[RPBE ΔSCF on r²SCAN+rVV10 geometries] bare Co(0001) surface, surface Co atom (bonded to 9 Co, and to Se of the adsorbate; 0.1 Å above the adsorbate-free surface's top heavy atom; one of 3 alike) beside reacted H2Se (split into Se (on Co) and 2 × H (on Co)), coverage 1.19 × 10¹⁴ cm⁻² (remark: its lab check passed, but had no case like this; its calibration, in a metal, may not carry over; other products may be lower; about the mean of a spin-split line): BE(Co 2p3/2) relative to the Fermi edge with single-line experimental calibration = 778.17 eV
[r²SCAN with a full core hole] amorphous ternary oxide containing indium and zinc in a mole ratio of 5 to 1, O atom (neighbours In at 2.11 Å (which has 6 O), In at 2.11 Å (5 O), In at 2.22 Å (5 O), In at 2.46 Å (6 O)), melt-quench model no. 4, without defects, 1 eV smearing, energy calibration from the experimental ZnO peak position (remark: such values missed their lab check; a learned potential made the glass): onset energy of the oxygen K-edge NEXAFS spectrum at the 0.25 Mb level = 531.34 eV, centroid energy of the O K-edge absorption spectrum between 528 and 548 eV = 538.01 eV, O K-edge NEXAFS peak position (1st of 3) = 532.8 eV, energy of the 2nd of 3 peaks in the O K-edge XANES = 540.1 eV, O K-edge absorption peak energy (3rd of 3 peaks) = 545.8 eV
[PBE0-D3(BJ)//ωB97X-D3(BJ)] gas-phase abstraction Ir(EtCp)(CO)2 + OH → Ir(cyclo[C(CH2CH2)CHCHCHCH])(CO)2 + H2O (remark: the same calculation in ωB97M-V missed its lab check on transition metals' reaction enthalpies): ΔH of reaction at 298 K = -68.6 kJ mol⁻¹
[HSE06 on r²SCAN geometries] amorphous ternary oxide containing indium and zinc in a mole ratio of 1 to 1, O atom (bonded to 2 In and 1 Zn; to 2 In and 2 Zn without the defect; 1.78 Å from the defect) at an O vacancy (charge +2; the missing O was bonded to 1 In and 2 Zn; nearest metals Zn at 2.0 Å, In at 2.1 Å, Zn at 2.4 Å, Zn at 3.4 Å and Zn at 3.4 Å) (remark: such values missed their lab check; a learned potential made the glass; includes a lasting rearrangement of the glass): C_Q(¹⁷O) = 4.32 MHz